DFT results

Q: What does r²SCAN+rVV10 on r²SCAN geometries give for the recoil ejection of O from the surface of initially clean Al(111) with 10.9 O atoms added per nm² (PKA: O with 3 O–Al bonds to the surface, depth from topmost atom: 0.02 Å, direction: outward normal, cell: 0.83 nm², temperature: 0 K) (remark: the same calculation in r2SCAN missed its lab check on differences between elements' cohesive energies)?
A: The single-point removal energy of neutral O with no geometry optimization is 8.53 eV.

Q: What does r²SCAN+rVV10//rev-vdW-DF2 give for the decomposition of MoOBr$_{2}$* into MoOBr* and Br* over the Mo/Si-terminated (110) facet of MoSi$_{2}$ in its tetragonal phase (remark: the same calculation in rev-vdW-DF2 missed its lab check)?
A: The transition-state energy relative to the adsorbed reactant is 0.80 eV.

Q: What does r²SCAN+rVV10 give for the etch step *AsH + HI(g) → I (on 2 Ga) + *AsH-H (HI splitting its H-I bond) on (2×2) GaAs(100) capped by As dimers, one H per dimer (surface area of 1.28 nm² per cell) (remark: not checked against measurements)?
A: The adsorption energy before reaction (negative if bound) is -0.39 eV and the ΔE from the separated reactants to the product is -0.94 eV.

Q: What does r²SCAN+rVV10 give for the band of the antisymmetric C-H stretch of CH3 bonded to N (4 modes per cell) at the reacting site after the step SiMe3(NMe2) → SiMe3* + NMe2* on bare Au(111) (1.2 nm² cell) (remark: such values missed their lab check in r2SCAN+rVV10; the real surface's full reconstruction is left out; the product may have lower forms)?
A: The intensity-weighted band centre (harmonic) is 3004 cm^-1, the Morse-corrected vibrational frequency is 2857 cm^-1 and the harmonic frequency ω of the deuterated analog (D for H) is 2226 cm^-1.

Q: What does r2SCAN give for an extra V atom in amorphous Si3N4 (charge 0, mean over cells' lowest sites) (remark: not checked against measurements; a learned potential made the glass; the guest binds to a flaw of the glass in some cells)?
A: The E$_{sol}$ vs. bulk V is 0.42 eV and the formation energy with μ_V set to the energy of an isolated V atom is -4.23 eV.

Q: What does DD-RSH-CAM give for a Ta-on-Ga substitution in ordered Ga$_{0.5}$Al$_{0.5}$Sb (#115) (alloy with an ordered atomic arrangement)?
A: The highest stable defect charge state is 1 e and the q$_{min}$ (lowest stable charge state) is 0.00 e.

Q: What does HISS give for a Si dangling bond (backed by two O and one Si) near the interface of SiO2 on Si0.75Ge0.25(110) strained to Si (1.4 Å into the amorphous SiO2 from interface 1, total charge 0, reaction: Si-H + NH3 → Si-NH2 + H2) (remark: one path at one site in one model; an end point may not be fully relaxed; the path dips below its start; not checked against measurements)?
A: The IS energy vs. isolated neutral passivated site + NH$_{3}$(g) is 0.39 eV.

Task: estimate the ωB97M-V//r²SCAN+rVV10 result for the reaction Al(CO)2* + 3 F* → Al vacancy + AlF3(CO)2(g) at a top Al atom (originally bonded to 5 F) on amorphous AlF$_{3}$ model (surface area of 1.39 nm² per cell) (remark: not checked against measurements; a state may be metastable; one site of one small amorphous model).
Answer: etch product desorption energy 3.11 eV